Computed values

With DFT-r2SCAN, we obtain for neutral V_S (site 2 of 2) in Pb2CdS3 (Immm) (30-atom cell, from the pure elements) a defect formation enthalpy ΔHf of 2.54 eV.